r²SCAN run on Dy2SnS5 (space group Pbam, no. 55) finished: average energy of the polar longitudinal-optic modes = 34 meV
r²SCAN+rVV10 and r²SCAN run on La3MgAlSe7 (space group P6_3, no. 173) finished: average energy of the polar longitudinal-optic modes = 25 meV
r²SCAN run on CsIO3 (space group Pmn2_1, no. 31) finished: average energy of the polar longitudinal-optic modes = 29 meV
r²SCAN run on TiMnPtAl (space group F-43m, no. 216) finished: average energy of the polar longitudinal-optic modes = 43 meV
r²SCAN+rVV10 and r²SCAN run on BaSrSeS (space group R3m, no. 160) finished: average energy of the polar longitudinal-optic modes = 28 meV
r²SCAN run on BaSr4O5 (space group C2/m, no. 12) finished: average energy of the polar longitudinal-optic modes = 55 meV
r²SCAN+rVV10 and r²SCAN run on K2CuAs (space group Cmcm, no. 63) finished: average energy of the polar longitudinal-optic modes = 18 meV
r²SCAN run on Sr3Co(CN)3 (space group P6_3/m, no. 176) finished: average energy of the polar longitudinal-optic modes = 41 meV
r²SCAN run on YSc3O6 (space group P2_1/m, no. 11) finished: average energy of the polar longitudinal-optic modes = 80 meV
r²SCAN run on BaAlTaO5 (space group C2/c) finished: average energy of the polar longitudinal-optic modes = 72 meV
r²SCAN run on TeO2 (space group C2, no. 5) finished: average energy of the polar longitudinal-optic modes = 57 meV
r²SCAN+rVV10 and r²SCAN run on Sr2BiGaS5 (space group Cmc21) finished: average energy of the polar longitudinal-optic modes = 28 meV